Simulation summary

## LiInO2 in I41/amd
DFT-PBEsol results
lowest optical phonon at the zone centre (negative if imaginary): 128.4 cm⁻¹

## Na₄BaP₂ in R3̄m, no. 166
DFT-PBEsol results
lowest optical phonon at the zone centre (negative if imaginary): 67.03 cm⁻¹

## MnP-type palladium monosilicide in Pnma, no. 62, under biaxial strain of -3.6% in the (100) plane, other dimensions fixed
DFT-r2SCAN results
lowest optical phonon at the zone centre (negative if imaginary): 105.0 cm⁻¹

## A15 trichromium silicide, under biaxial strain of -3.6% in the (001) plane
DFT-r2SCAN results
lowest optical phonon at the zone centre (negative if imaginary): 226.4 cm⁻¹

## Pb₃Mg₂Se₂Te₃ in Imm2, no. 44
DFT-PBEsol results
lowest optical phonon at the zone centre (negative if imaginary): -104.9 cm⁻¹

## TiRhIrIn in F4̄3m, no. 216
DFT-PBEsol results
lowest optical phonon at the zone centre (negative if imaginary): 121.2 cm⁻¹

## M'-type yttrium tantalate, under biaxial strain of +2% in the (100) plane, other dimensions fixed
DFT-r2SCAN results
lowest optical phonon at the zone centre (negative if imaginary): 97.59 cm⁻¹
mean electronic relative permittivity: 4.254
long-wavelength refractive index (mean over directions): 2.063

## ZnSnF6 in R-3
AM05 results
remark: doubtful: it relaxed to a cell whose proportions differ from the given one's by over 8%
lowest optical phonon at the zone centre (negative if imaginary): 136.1 cm⁻¹